Simulation summary

hafnium oxide HfO2 in Pca2_1, #29, Mg_{Hf} center, net magnetization 0 μB (q = 0), 1 μB (q = -1)
functional: DD-r2SCAN
remark: one charge is never the lowest (negative U); one vibration describes it poorly; from an extrapolated curve; such values missed their lab check
Huang-Rhys parameter for charge state 0, from the relaxed geometry of charge state -1: 40

diamond-cubic Ge, As_{Ge}-Bi_{Ge} pair, net magnetization 1 μB (q = +1), 0 μB (q = 0)
functional: HISS
remark: one charge is never the lowest (negative U); it has rearranged away from the named sites; one vibration describes it poorly; such values missed their lab check
Huang-Rhys parameter for charge state +1, from the relaxed geometry of charge state 0: 57
effective harmonic phonon energy of the q = +1 potential energy curve in the +1/0 configuration coordinate diagram: 11 meV
effective harmonic phonon energy of the q = 0 potential energy curve in the +1/0 configuration coordinate diagram: 13 meV

alpha-Al2O3 in R-3c, interstitial Ag, net spin 1 μB at charge 0 and 0 μB at charge -1, in a metastable form at charge 0
functional: r²SCAN
remark: one charge is never the lowest (negative U); one vibration describes it poorly; such values missed their lab check
Huang-Rhys parameter for charge state 0, from the relaxed geometry of charge state -1: 57
effective harmonic phonon energy of the q = 0 potential energy curve in the 0/-1 configuration coordinate diagram: 26 meV
Huang-Rhys parameter for charge state -1, from the relaxed geometry of charge state 0: 32
effective harmonic phonon energy of the q = -1 potential energy curve in the 0/-1 configuration coordinate diagram: 42 meV
photoluminescence linewidth at 0 K for recombination of a valence-band hole with the defect in charge state -1: 0.62 eV

zircon-type HfSiO4, N_{O} center, total spin moment of 0 μB in the +5 charge state and 1 μB in the +4 charge state, with a metastable structure in the +4 charge state
functional: DD-r2SCAN
remark: it has rearranged away from the named sites; the same atoms are lower as another defect; a lower electronic state was found; an unsure charge correction; one vibration describes it poorly; such values missed their lab check
Huang-Rhys parameter for charge state +5, from the relaxed geometry of charge state +4: 57
effective harmonic phonon energy of the q = +5 potential energy curve in the +5/+4 configuration coordinate diagram: 65 meV
Huang-Rhys parameter for charge state +4, from the relaxed geometry of charge state +5: 7.9
effective harmonic phonon energy of the q = +4 potential energy curve in the +5/+4 configuration coordinate diagram: 59 meV
luminescence band width at 0 K for capture of an electron by the defect with charge +5: 0.41 eV